formula  symmetry  case  theory  calculated band-gap energy [eV]
ordered In0.5Ga0.5S  P21/m, monoclinic  (010) facet, 11.0-Å-thick slab  HISS  1.9
AlCu2Ta  P4/mmm, tetragonal  -  HSE06  0.0
La2PTe  R3m, rhombohedral  -  HSE06  0.0
NiCoIr2  I-4m2, tetragonal  (100) facet, 5.4-Å-thick slab  HSE06  0.0
MgZrNi2Bi2  I-42d  -  LDA  0.2
lithium aluminum disulfide  R3m, rhombohedral  -  HSE06  3.3
Al3BAs2P2  Cm  -  rev-vdW-DF2  1.0
La2OSe2  Cmc21, orthorhombic  (110) facet, 16.1-Å-thick slab  LDA  1.3
ZnSrAsF  P4/nmm, tetragonal  (100) facet, 4.1-Å-thick slab  HSE06  1.7
Ag6P2Te7S  Pm, monoclinic  -  SCAN+rVV10  0.0
AgBS2  C2/c, monoclinic  (001) facet, 6.9-Å-thick slab  HSE06  3.7
BaMg6Au4  P-6m2  -  HSE06  0.0
Ti2Se3  R-3c  (10-11) surface, 5.2 Å film  HSEsol  0.7
Pb2Bi2S5  P-3m1  -  HSE12  1.5
Ag5Sn  Cmmm  (100) surface, 8.4 Å film  LDA  0.0
thallium nitrite  P3121, trigonal  -  vdW-DF  1.7
InY8Se4  I4/m, tetragonal  -  HSE06  0.0
SnGeSeTe  Cc, monoclinic  (010) facet, 4.2-Å-thick slab  HSE06  1.3
AuMg2Ba  -  thin (001)-oriented layer, thickness: approx. 13 Å, indexing: ordered cell, substitution: In for outermost Mg  HSE06  0.0
TiZr2N  Immm, orthorhombic  (010) facet, 8.1-Å-thick slab  vdW-DF3-opt2  0.0
Pt4Ag  I4/m  (101) surface, 9.9 Å film  HSE06  0.0
Zr4GeC2S  P-6m2  -  HSE06  0.0
Sc5In4Ga  P4/mmm  -  r2SCAN  0.0
BiScO3  Pnma, orthorhombic  -  HSE06  4.1
CaRuCuSi2  -  (100) film, about 8 Å thick, with Mg for the outermost Ca  MGGAC  0.0
NbTi2Mo2S10  Cm  sheet, 1 layer  LDA  0.0
PdCo4Hf5  P4/mmm, tetragonal  -  HSE06  0.0
hexagonal lanthanum oxysulfide  -  (11-20) facet, 4.0-Å-thick slab  HSE06@PBE  3.9
η-AuSn4  Ccce  (100) surface, 6.6 Å film  HSE06  0.0
Ca5SrSSe3Te2  Cm, monoclinic  -  HSE06  2.6
Co2Cr2V3Nb  I4mm, tetragonal  -  BEEF-vdW  0.0
Cs2HOCl  -  thin (010)-oriented layer, thickness: approx. 9 Å, indexing: ordered cell, substitution: K for outermost Cs  HSE06  4.7